According to HSE06, monocalcium silicate (CaSiO3) [I41/a] has a calculated least direct gap of 6.41 eV, a density of 3.50 g/cm³ and an energy above competing phases of 111 meV/atom. Experiment gives CaSiO3 (wollastonite, P-1) a density of 2.909 g/cm³ (298 K, X-ray).